Calculated properties

| Formula | Space group | Method | Result |
|---|---|---|---|
| monoclinic AgIn(SeO4)2 | C2/m | DFT-r2SCAN | pressure dependence ∂νi/∂P of the highest-frequency vibration 6.7 cm-1/GPa; Grüneisen parameter of the highest-frequency mode 0.20; lowest mode Grüneisen parameter γi, excluding modes below 50 cm-1 -2.2; volumetric elastic modulus 29 GPa |
| orthorhombic PrOs2B2 | Fddd | DFT-r2SCAN | pressure dependence ∂νi/∂P of the highest-frequency vibration 6.7 cm-1/GPa; Grüneisen parameter of the highest-frequency mode 1.72; lowest mode Grüneisen parameter γi, excluding modes below 50 cm-1 -0.8; volumetric elastic modulus 203 GPa |
| double perovskite strontium magnesium molybdenum oxide | I4/m | DFT-r2SCAN | pressure dependence ∂νi/∂P of the highest-frequency vibration 5.9 cm-1/GPa; Grüneisen parameter of the highest-frequency mode 1.03; lowest mode Grüneisen parameter γi, excluding modes below 50 cm-1 0.64; volumetric elastic modulus 143 GPa |
| tetragonal AgHg2InTe4 | I-42m | r2SCAN+rVV10 | pressure dependence ∂νi/∂P of the highest-frequency vibration 6.0 cm-1/GPa; Grüneisen parameter of the highest-frequency mode 1.60; lowest mode Grüneisen parameter γi, excluding modes below 50 cm-1 1.5; volumetric elastic modulus 44 GPa |
| rhombohedral Sb2Te2S | R-3m | r2SCAN+rVV10 | pressure dependence ∂νi/∂P of the highest-frequency vibration -0.5 cm-1/GPa; Grüneisen parameter of the highest-frequency mode -0.07; lowest mode Grüneisen parameter γi, excluding modes below 50 cm-1 -0.07; volumetric elastic modulus 29 GPa |
| orthorhombic TbIr2B2 | Fddd | DFT-r2SCAN | pressure dependence ∂νi/∂P of the highest-frequency vibration 6.1 cm-1/GPa; Grüneisen parameter of the highest-frequency mode 1.53; lowest mode Grüneisen parameter γi, excluding modes below 50 cm-1 0.06; volumetric elastic modulus 209 GPa |
| Ca2Hf7O16 | R-3 | DFT-r2SCAN | pressure dependence ∂νi/∂P of the highest-frequency vibration 4.6 cm-1/GPa; Grüneisen parameter of the highest-frequency mode 1.13; lowest mode Grüneisen parameter γi, excluding modes below 50 cm-1 0.8; volumetric elastic modulus 195 GPa |
| LaYRu4P4 | P4/mmm | DFT-r2SCAN | pressure dependence ∂νi/∂P of the highest-frequency vibration 2.9 cm-1/GPa; Grüneisen parameter of the highest-frequency mode 0.92; volumetric elastic modulus 131 GPa |